DFT results

TlNiSO4 (P21/m) was studied in r2SCAN+U, where its electron effective mass mn* (density of states) equals 1.2 m0, its effective density of states at the conduction band edge at room temperature equals 3.3e+19 cm^-3, its energy separation to the next conduction band of the same spin equals 0.39 eV, its hole mass equals 0.82 m0, its density-of-states mass md* for holes equals 4.7 m0 and its effective density of states in the valence band at room temperature equals 2.5e+20 cm^-3.